Computed values

Zr₄Ag (space group C2/m) by r2SCAN -> atomic volume 22.0 Å3/atom
V₂Cr₃Ru (space group R-3m), lattice fixed to that of Ta₂Cr₃Ru by MS0 -> calculated bandgap 0.00 eV
SnSe (space group P21/m) by HSE06 (remark: doubtful) -> electron effective mass m* 0.22 mₑ
Pd₃SeS₅ (space group R3) by r2SCAN+D3(BJ) -> atomic volume 17.8 Å3/atom
B-tantala (space group C2/c), under biaxial strain of +2% in the (100) plane, other dimensions fixed by BEEF-vdW -> electron effective mass m* 1.29 mₑ
MgAgInSe₂S (space group P1), P1 chemical order, 50% hetero-pairs by HSE06 -> atomic volume 26.4 Å3/atom
Pb3Cd2Te5 (space group R-3m) by LDA -> calculated bandgap 0.00 eV
PdCoNi₂Si₈ (space group R-3m), pressurized to 6 GPa by r2SCAN -> atomic volume 13.1 Å3/atom